Computed values

Within r2SCAN+rVV10, interstitial Cl in 2H-MoSe2 (P63/mmc) is found to have a shortest Cl–Se separation, defect charge +1 of 2.25 angstrom and a shortest Cl–Se separation, defect charge -1 of 2.71 angstrom.